Within GW (G0W0 from r²SCAN), Ba₄PtO₆ in R-3c, No. 167 is found to have a calculated band gap E_g of 3.72 eV.
Cs₂AgVCl₆ in C2/m, No. 12 was studied in r²SCAN+U+rVV10, where its calculated band gap E_g equals 1.23 eV.